Crystal	System	Method	Volume per cation site at the transition state [Å³]	Calculated VBM–CBM gap (at the transition state) [eV]
Y- and F-doped o-ZrO₂ (Pca2₁), Y on 6.25% of cation sites and F on 3.12% of anion sites	zero stress, one Zr₃₀Y₂O₆₂F₂ SQS supercell, best unconstrained minimum-energy path found for switching 32 f.u.	r2SCAN+rVV10	34.32	4.6